DFT results

compound & symmetry & expt. & functional & result \\
\hline
La$_2$GdSi$_2$ & P4/mbm & - & r2SCAN & density ρ 5.99 g cm⁻³; formation energy ΔE$_{cp}$ relative to the most competing phases -1 meV/atom; cohesive energy 4.99 eV/atom; DOS at the Fermi level 0.43 per eV per atom \\
Mg$_3$Ir$_2$In$_2$ & R$\bar{3}$m & - & r2SCAN & density ρ 8.71 g cm⁻³; formation energy ΔE$_{cp}$ relative to the most competing phases 19 meV/atom; cohesive energy 3.83 eV/atom; DOS at the Fermi level 0.42 per eV per atom \\
Sn$_2$Te$_5$ & R$\bar{3}$m & - & r2SCAN & density ρ 6.14 g cm⁻³; formation energy ΔE$_{cp}$ relative to the most competing phases 36 meV/atom; cohesive energy 2.67 eV/atom; DOS at the Fermi level 0.13 per eV per atom \\
NdZnAsO & P4/nmm & - & HSE06 & density ρ 6.72 g cm⁻³; formation energy ΔE$_{cp}$ relative to the most competing phases -78 meV/atom \\
Cd4TeS3 & Pmn21 & - & r2SCAN+rVV10 & density ρ 5.15 g cm⁻³; formation energy ΔE$_{cp}$ relative to the most competing phases 15 meV/atom; cohesive energy 2.83 eV/atom \\
B33 ZrNi & Cmcm & cohesive energy = 5.88 eV per atom (B33 (CrB type)) & r2SCAN & density ρ 7.52 g cm⁻³; formation energy ΔE$_{cp}$ relative to the most competing phases -68 meV/atom; cohesive energy 5.63 eV/atom; DOS at the Fermi level 0.49 per eV per atom \\
Cr2GeSeO8 & Cmmm & - & r2SCAN+U & density ρ 5.52 g cm⁻³; formation energy ΔE$_{cp}$ relative to the most competing phases 81 meV/atom \\
Ba$_2$Ni$_5$Si$_4$ & C2/m & - & r2SCAN & density ρ 5.62 g cm⁻³; formation energy ΔE$_{cp}$ relative to the most competing phases 8 meV/atom; cohesive energy 4.74 eV/atom; DOS at the Fermi level 0.48 per eV per atom \\